DD-RSH-CAM predicts that rhodium on the boron site in h-boron nitride (P6_3/mmc, hexagonal) (remark: less sure for a partly filled d or f shell) has a transition level above valence band (+1/0) of 1.83 eV, a transition level below conduction band (+1/0) of 4.90 eV, a transition level above valence band (0/-1) of 4.45 eV, a transition level below conduction band (0/-1) of 2.28 eV, a transition level above valence band (-1/-2) of 5.38 eV and a transition level below conduction band (-1/-2) of 1.35 eV.
HSE06 gives Ru on Hf's site in HfO2 (Pca21) (remark: less sure for a partly filled d or f shell; a charge may not be stable; the carriers may be the host's own; the host's gap may be too narrow) a transition level above valence band (+3/+2) of 0.02 eV and a transition level below conduction band (+3/+2) of 6.05 eV.
r²SCAN+rVV10 with spin–orbit coupling predicts that an adatom of Y on free-standing monolayer 2H-WS2 (remark: the same atoms are lower as another defect; such values missed their lab check) has a transition level above valence band (+1/0) of 1.06 eV, a transition level below conduction band (+1/0) of 0.65 eV, a transition level relative to the vacuum level (+1/0) of -4.66 eV, a transition level above valence band (0/-1) of 2.17 eV, a transition level below conduction band (0/-1) of -0.46 eV and a transition level relative to the vacuum level (0/-1) of -3.55 eV.
G0W0@r²SCAN + r²SCAN relaxation energies predicts that a carbon interstitial in monoclinic zirconium oxide (P2_1/c, monoclinic) (remark: a lower state may be missing; a charge may not be stable; the host's gap may be too narrow; not converged with the cell's size; not checked against measurements) has a transition level above valence band (+2/+1) of 3.71 eV and a transition level above valence band (+1/0) of 3.61 eV.
PBEsol on r²SCAN geometries gives aluminum interstitial in amorphous La2Si2O7 (lowest-energy site per supercell, averaged over supercells) (remark: not checked against measurements; a learned potential made the glass) a transition level above valence band (+3/+1) of 3.13 eV.
r²SCAN+rVV10 with spin–orbit coupling predicts that Al adatom defect on a suspended 1T-HfSe2 monolayer (remark: a shallow level, mostly set by the cell's size; depends on the cell's size; such values missed their lab check) has a transition level above valence band (+1/0) of 0.58 eV, a transition level below conduction band (+1/0) of 0.21 eV and a transition level relative to the vacuum level (+1/0) of -5.14 eV.
DD-RSH-CAM gives N on O's site in ferroelectric LiNbO3 (R3c) (remark: an unsure finite-size correction; this method missed its lab check) a transition level above valence band (+5/+4) of 2.64 eV and a transition level below conduction band (+5/+4) of 3.66 eV.
r2SCAN predicts that chlorine on the carbon site in 4H-silicon carbide (most favourable atomic arrangement for each defect charge) (remark: the spin is unsure; not checked against measurements) has a transition level above valence band (+2/+1) of 1.71 eV, a pressure coefficient of the transition level's height above the valence band (+2/+1) of 4 meV/GPa and a pressure coefficient of the transition level's depth below the conduction band (+2/+1) of -1 meV/GPa.